First-principles data

tetragonal Zr5TaZn4 (P4/mmm) by MACE-MPA-0 (machine-learned potential) => lowest optical phonon frequency at Γ (imaginary shown as negative) 55.33 1/cm
hexagonal Ba3ZrRu2O9 (P6_3/mmc) by PBEsol => D(E) averaged from about 0.4 eV below to about 0.4 eV above EF 0.475 states/eV per atom
wolframite-type scandium niobate(110) surface, slab thickness = 7.3 Å by r2SCAN => electron affinity (EA) 3.54 eV
tetragonal WMoPd4(110) surface (P4/mmm), slab thickness = 7.7 Å by r2SCAN => mean nearest-neighbor separation 2.634 angstrom, extent of the slab's atomic coordinates along the surface normal 5.923 angstrom, minimum nearest-neighbour distance 2.554 angstrom
trigonal MgYNi2Si2(11-20) surface (P-3m1), slab thickness = 8.1 Å by PBEsol => D(E) averaged from about 0.2 eV below to about 0.2 eV above EF 0.642 states/eV per atom
orthorhombic Sr2Ca2FePtO8 (Amm2) by r2SCAN => heat of formation -2.32 eV/atom
HfCo6Zn5, (010) slab, ~12 Å slab cut parallel to the {110} planes of the cubic parent structure by PBEsol => computed bandgap energy 0.00 eV
Mo2RuTe4 (P1), neutral Ru vacancy (site 2 of 2), 28-atom cell, from the pure elements by r2SCAN => defect formation energy 2.44 eV
Pd8SnSb2 (C2/m) by HSE06 => D(E) averaged from about 0.4 eV below to about 0.4 eV above EF 0.299 states/eV per atom
monoclinic RuAsTe (P2_1/c) by r2SCAN => minimum nearest-neighbour distance 2.427 angstrom
Fe4Co3Pd (I4/mmm), (100) surface, 5.8 Å film by PBEsol => mean nearest-neighbor separation 2.392 angstrom, extent of the slab's atomic coordinates along the surface normal 4.161 angstrom, minimum nearest-neighbour distance 2.304 angstrom
monoclinic AgCu4F8 (C2/m), Ag_Cu^0 (site 1 of 2), 26-atom supercell by PBEsol (remark: doubtful: the average over energy may be far from the value at the Fermi level itself, and can even change the other way) => D(E) averaged from about 0.4 eV below to about 0.4 eV above EF 0.402 states/eV per atom, spin polarization ratio near the Fermi energy -83.93 %
tetragonal NbWMo2Si8 (I4/mmm), V_Si^0 (next to 4 Mo, 1 Nb and 5 Si), 24-atom cell, μi = μi(pure element) by optB88-vdW (remark: doubtful: it includes the strain energy of another functional's geometry) => defect formation energy 2.53 eV
Ba6HfO8 (Fm-3m), neutral O vacancy (6-fold site), 30-atom cell by rMS-RPBEl (remark: doubtful: the moment doesn't fit the electron count, so bands are partly filled on this k-mesh) => total magnetic moment per cell 0.538 μ_B, maximum site-projected spin moment 0.019 μ_B
monoclinic B5P2AsSb2 (C2), Bi_Sb, on 1 of 8 sublattice sites by mBEEF (remark: doubtful: it includes the strain energy of another functional's geometry) => substitution energy 1.15 eV
hexagonal BaO (barium oxide) (P6_3/mmc) by rigid-ion Morse (force field) => cell volume per atom 25.9 Å^3/atom
cubic Cr (chromium) (Im-3m), (311) face, slab thickness = 3.8 Å by r2SCAN (remark: doubtful) => surface energy per unit area 2.07 J/m^2; vs observed: Cr (Im-3m): mean surface energy 2.3 J/m² (solid at melting point)
tetragonal Mg3Y2(110) surface (P4/mmm), slab thickness = 7.9 Å by HSE06 (remark: doubtful: it includes the strain energy of another functional's geometry) => surface energy per unit area 0.94 J/m^2
tetragonal Y2CoZn(110) surface (P4/mmm), slab thickness = 9.6 Å by HSEsol => computed bandgap energy 0.00 eV
monoclinic RbNa2Ag3P2 (C2/m) by r²SCANh => computed bandgap energy 1.25 eV
rhombohedral IrPd3As8 (R-3) by PBEsol => D(E) averaged from about 0.4 eV below to about 0.4 eV above EF 0.331 states/eV per atom
ScHfSn, (100) slab, t_film ≈ 8 Å, surface ∥ parent {110}_tet by PBEsol => a 4.184 angstrom, cell parameter along the b axis 7.750 angstrom, mean nearest-neighbor separation 2.927 angstrom, z_max − z_min of the atomic positions 6.426 angstrom
monoclinic CaV2O6 (calcium metavanadate) (C2/c), (001) face, slab thickness = 5.6 Å by r2SCAN => ionization potential (IP) 8.61 eV
tetragonal Ag2Al (P4/nmm) by HSE06 => computed bandgap energy 0.00 eV